DFT results

amorphous Al oxynitride with 50% N / r2SCAN+rVV10 (remark: a learned potential made the glass) / density ρ: 3.103 g/cm3 / modulus of elasticity in tension: 204 GPa / mean cationic coordination number ⟨CN⟩: 4.18 / average bond length: 1.853 Å / formation energy: -2.23 eV per atom
amorphous Ge34Te49Se17 / r2SCAN+rVV10 (remark: a learned potential made the glass) / density ρ: 5.108 g/cm3 / modulus of elasticity in tension: 21.2 GPa / ⟨CN⟩: 2.68 / average bond length: 2.588 Å / formation energy: -0.00472 eV per atom
a-As-Ge-Se-S (29 at.% Ge, 28 at.% Se and 6 at.% S, balance As) / r2SCAN+rVV10 (remark: a learned potential made the glass) / density ρ: 4.564 g/cm3 / modulus of elasticity in tension: 29.1 GPa / ⟨CN⟩: 2.93 / average bond length: 2.438 Å / formation energy: -0.0439 eV per atom
a-Hf25.9Si9.1O55.3N9.8 / r2SCAN+rVV10 (remark: a learned potential made the glass) / density ρ: 7.884 g/cm3 / modulus of elasticity in tension: 143 GPa / mean cationic coordination number ⟨CN⟩: 5.67 / average bond length: 2.035 Å / formation energy: -3.19 eV per atom